DFT results

a-Ga-Zn-O (cation ratio Ga:Zn = 5:1), Ga atom (bonded to 5 O at 1.84 to 2.11 Å), defect-free, quenched sample 1 by LAK on r²SCAN geometries (remark: such values missed their lab check; a learned potential made the glass) -> ⁷¹Ga quadrupolar coupling constant C_Q 13.9 MHz
amorphous phase of In-Ga-Zn-O with 1:2:1 cation stoichiometry, Ga atom (bonded to 4 O at 1.83 to 1.89 Å) (the higher in coupling of 2 such), defect-free, quenched sample 4 by r²SCAN with semicore states (remark: such values missed their lab check; a learned potential made the glass) -> ⁷¹Ga quadrupolar coupling constant C_Q 27.1 MHz
amorphous phase of In-Ga-Zn-O with 4:1:1 cation stoichiometry, Ga atom (bonded to 4 O; 2.99 Å from the defect) at interstitial H (charge +1; as a hydroxyl; nearest metals In at 2.4 Å, In at 2.8 Å, In at 2.8 Å, In at 2.9 Å and Ga at 3.0 Å) by HSE06 on r²SCAN geometries (remark: such values missed their lab check; a learned potential made the glass) -> ⁷¹Ga quadrupolar coupling constant C_Q -18.9 MHz
amorphous phase of In-Ga-Zn-O with 5:1:3 cation stoichiometry, Ga atom (bonded to 4 O at 1.77 to 1.88 Å), defect-free, quenched sample 2 by HSE06 on r²SCAN geometries (remark: such values missed their lab check; a learned potential made the glass; the sign means little, as η is near 1) -> ⁷¹Ga quadrupolar coupling constant C_Q -18.4 MHz